{"formula": "L12 LiAu3", "xc": "RPBE", "Voigt–Reuss–Hill shear modulus [GPa]": 22.01, "Young's modulus E in the Hill approximation [GPa]": 60.95, "elastic stiffness coefficient c11 [GPa]": 103.3, "elastic stiffness coefficient c12 [GPa]": 80.11, "elastic stiffness coefficient c44 [GPa]": 33.79, "Poisson's ratio (Voigt–Reuss–Hill average)": 0.384}